DFT results

When V3TaN4 (R-3m, no. 166) (under an applied pressure of 1.5 GPa) is calculated with DFT-PBEsol, the calculated E_gap is 0.0 eV.